Simulation summary

gaseous AlH2(NCO), name: dihydrido(isocyanato)aluminium | binary-encounter-Bethe (BEB) theory on G0W0 levels//ωB97X-D3(BJ) (remark: not checked against measurements) | E(σ_max) for electron-impact ionization: 77 eV
Ge, boron interstitial defect (B_i), charge state -1, free-carrier scattering neglected, defect concentration 1 × 10²⁰ cm⁻³ | HSE06 (partly with r²SCAN force constants) + T-matrix and Boltzmann transport (remark: the same calculation in r2SCAN missed its lab check on dopants that give free carriers; rough, as its electronic state depends on the k-points) | average phonon-defect scattering rate at 0.5 THz: 0.14 ns⁻¹ | average phonon-defect scattering rate at 1 THz: 3.6 ns⁻¹ | average phonon-defect scattering rate at 1.5 THz: 64 ns⁻¹ | average phonon-defect scattering rate at 2 THz: 110 ns⁻¹ | average phonon-defect scattering rate at 3 THz: 81 ns⁻¹ | average phonon-defect scattering rate at 4 THz: 69 ns⁻¹
the gas-phase dissociative ionization e⁻ + Y(OH)(OEt)2 → Y(OEt)2⁺ + OH + 2 e⁻ | r²SCAN-D4//ωB97X-D3(BJ) (remark: not checked against measurements) | thermodynamic threshold energy at 0 K: 10.43 eV
clean bixbyite In2O3(111) surface, O atom (bonded to H and C, and to In of the surface; donating an H bond to O) of intact adsorbed acetylacetone (enol), adsorbate coverage of 0.56 per nm² | PBEsol ΔSCF on r²SCAN+rVV10 geometries (remark: not checked against measurements; at best metastable, as a reacted form is lower) | O 1s BE shift vs. O bound to H and C in Hacac vapor: -1.31 eV